First-principles data

Within DFT-r2SCAN, tetragonal lithium rhodium iridium arsenide LiRhIrAs (P4/nmm) is found to have an E$_{form}$ of -0.4 eV atom⁻¹.